r2SCAN run on InFeIr2O7 [Imma] (remark: not the ground state; doubtful) finished: net magnetic moment μ = 0.27 μ_B/atom
r2SCAN run on ordered Al2Te1.5S1.5 [Cm] finished: enthalpy of mixing ΔH_mix from the I41md end members Al2S3 and Al2Te3 = -18.32 meV/atom
HSE06 run on Y2PtSi, (001)-cut slab, thickness: approx. 7 Å, indexing: ordered cell, substitution: Sc for outermost Y finished: near-Fermi-level density of states (DOS, window half-width ≈ 0.2 eV) = 0.237 states/eV per atom
HSE06 run on (100) SrPt2ZnGe surface [I-4m2], 10.8 Å thick film finished: WF = 3.80 eV
r2SCAN+D3(BJ) run on Hf2ZrVSe8 [P2/m], v_Hf^{×} center (site 2 of 2), supercell of 24 atoms finished: near-Fermi-level density of states (DOS, window half-width ≈ 0.4 eV) = 0.360 states/eV per atom, spin polarization near the Fermi level = 45.94 %, maximum atom-resolved spin moment = 1.486 μ_B
PET-OMAD-S (machine-learned potential) run on Ti3B4 [Immm], (010) surface, 4.8 Å film finished: specific surface energy = 3.60 J m-2
PBEsol run on Ti2NiAl3, (10-10) film, about 9 Å thick (on the ordered crystal's own axes), with Si for the outermost Al finished: average distance from each atom to its closest neighbor = 2.544 Å, geometric thickness (center to center of the outermost atoms) = 7.357 Å, minimum distance d_min from a substitution site to any atom in the rest of the slab = 2.373 Å
r2SCAN+rVV10 run on Ti3Si5C8 [Pm], N_C center (site 3 of 8), 1 out of 16 (remark: doubtful: it includes the strain energy of another functional's geometry) finished: ΔE_sub = -2.18 eV
rev-vdW-DF2 run on SeS7 [P1] finished: V/N = 24.7 Å³/atom
PBEsol run on Na2LaYTe4 [P2/m] finished: average nearest-neighbor distance around Te (CN = 6) = 3.179 Å
N12 run on Zn8InGa3Mg4 [P-1] finished: calculated band gap = 0.00 eV
rVV10 run on Li2ReI6 [P-31m] (remark: not the ground state) finished: maximum atom-resolved spin moment = 2.174 μ_B
PET-OMat-S (machine-learned potential) run on Ag3Zn2Al6 [R-3m], Ga_Al center (next to 9 Al and 3 Zn), 1 out of 24 finished: ΔE_sub = 0.11 eV
PET-OMat-S (machine-learned potential) run on VW2GeSi5 [I4mm] finished: bulk modulus B0 = 189 GPa
r2SCAN run on Sr2CaMg3 [P4/mmm] finished: a = 4.116 Å, c = 12.42 Å, density ρ = 2.274 g/cc, average distance from each atom to its closest neighbor = 3.532 Å, minimum distance between any two atoms = 3.452 Å
r2SCAN run on Cs2AgCuBr6 [I4/mmm] finished: optical absorption threshold at 10 per micron = 0.242 eV, optical reflectivity at a wavelength of 589 nm = 15.79 %, index of refraction at 589 nm = 1.232, extinction coefficient at 589 nm = 0.933, index of refraction at 193 nm = 2.123, extinction coefficient at 193 nm = 0.555
r2SCAN+D3(BJ)-ATM run on Ra2AsI [R-3m] finished: V/N = 45.4 Å³/atom
r2SCAN run on CoPtCu2 [P4mm], Ir_Pt center, 1 out of 8 finished: near-Fermi-level density of states (DOS, window half-width ≈ 0.4 eV) = 0.601 states/eV per atom, spin polarization near the Fermi level = -41.82 %, total spin moment per cell = 17.35 μ_B, maximum atom-resolved spin moment = 2.045 μ_B
r2SCAN+SOC run on Ba2AgIn7 [P-4m2], neutral In vacancy (site 1 of 5), 30-atom cell, from the pure elements (remark: doubtful: it includes the strain energy of another functional's geometry) finished: energy of formation = 1.04 eV
r2SCAN+D4 run on InGa2AlSb4 [P-42m], Al_i^{×} center, 32-atom cell, μi = μi(pure element) finished: energy of formation = 2.59 eV
r2SCAN+D3(BJ) run on Cu2In3 [P-3m1] finished: near-Fermi-level density of states (DOS, window half-width ≈ 0.4 eV) = 0.326 states/eV per atom
GAM run on (100) AgNbSe3 surface [Cmcm], 6.9 Å thick film finished: electron affinity (EA) = 4.88 eV
r2SCAN+SOC run on (100) Pd5Ni2 surface [I4/mmm], 4.0 Å thick film finished: WF = 4.55 eV
HSE12 run on Cr2Co [I4/mmm], (110) surface, 8.5 Å film finished: WF = 4.30 eV